crystal; space group; functional; calculated least direct gap [eV]
KCdP; P63/mmc; hybrid DFT (HSE06); 1.11